First-principles data

formula; symmetry; system; functional; formation energy [eV atom⁻¹]; experiment
MnO5Zn4; I-4, tetragonal; -; r2SCAN+U; -1.74; -
La2LiO6V; P21/c, monoclinic; -; r2SCAN; -3.20; -
Al20Li4O31; R3, rhombohedral; -; r2SCAN; -3.16; -
cadmium diarsenide; I4122, tetragonal; -; r2SCAN; -0.15; formation enthalpy -4.2 kcal/mol (298 K)
BaPd; P63/mmc, hexagonal; -; r2SCAN; -0.59; -
F6MgSn2; Pmn21, orthorhombic; -; rev-vdW-DF2; -2.78; -
Sm3Si6N11; P4bm; -; r2SCAN; -1.53; -
Bi3NaS5; C2/m, monoclinic; -; r2SCAN+rVV10; -0.62; -
CsGaGe4Sb4Sn24; F-43m, cubic; -; HSE06; 0.00; -
zinc carbodiimide; R-3m, rhombohedral; -; r2SCAN; -0.10; -
BeCl24Li22; P-42m, tetragonal; -; r2SCAN; -2.04; -
BaCdGaNaS4; I-4, tetragonal; -; r2SCAN; -1.39; -
MgVS2; R-3m; -; r2SCAN+rVV10; -1.45; -
LaRhWO6; C2/m; -; r2SCAN+U; -2.38; -
HOSc; F-43m, cubic; -; HSE06; -2.31; -
CuPd5Zn3; I4mm, tetragonal; -; r2SCAN; -0.47; -
NNa2; Imm2, orthorhombic; NSP calculation; rev-vdW-DF2; -0.01; -
As3Ge2P; Pmm2, orthorhombic; -; HSE06; -0.03; -
Sc2TcNi; Fm-3m; -; r2SCAN+rVV10; -0.30; -
Li4IrN2; P63/mmc; -; r2SCAN; -0.33; -
magnesium carbodiimide; I-42d, tetragonal; -; r2SCAN+rVV10; -0.25; MgCN2 (R-3m): formation enthalpy -60.3 kcal/mol (298 K)
Cu2TaTe4Tl; Ama2, orthorhombic; -; r2SCAN+rVV10; -0.28; -
C2TaTi; P42/mmc, tetragonal; -; r2SCAN; -0.91; -
CrS3Si; P-1, triclinic; -; r2SCAN+rVV10; -0.74; -